Compound & Space group & System & Method & Remark & Surface formation energy [J m⁻²] \\
\hline
Pr2Ru3Ge5 & P4/mnc & (001) surface & PBEsol & - & 1.5 \\
NaAgSc$_2$O$_4$ (01$\bar{1}$3) & P$\bar{3}$m1, no. 164 & - & r²SCAN+rVV10 & - & 1.2 \\
La$_2$Pd$_6$B (0001) & R$\bar{3}$m, no. 166 & - & r2SCAN & - & 1.2 \\
TlAg16Ga7B8O32 & I-4 & (101) surface & r2SCAN & - & 0.9 \\
HgZn$_4$BeTe$_6$ (010) & Cm, no. 8 & - & r²SCAN+rVV10 & - & 0.4 \\
HfAuIn (331) & F$\bar{4}$3m, no. 216 & - & r2SCAN & may be polar & 1.7 \\
Zn$_4$AsS$_2$Cl (103) & I$\bar{4}$, no. 82 & - & r2SCAN & - & 0.5 \\
Cu24Al7Sb & Amm2 & (102) surface & r2SCAN & - & 1.3 \\
CuZn$_{14}$InS$_{16}$ (101) & I$\bar{4}$2m, no. 121 & - & r2SCAN & may be polar & 0.6 \\
ScFe$_3$Si$_2$ (21$\bar{3}$1) & P6/mmm, no. 191 & - & r2SCAN & - & 2.2 \\
La$_2$Mn$_3$O$_9$ (110) & C2/m, no. 12 & - & r2SCAN & may be polar & 1.2 \\
YCuF4 & I41/a & (211) surface & r2SCAN & perhaps lowered by a distortion & 0.4 \\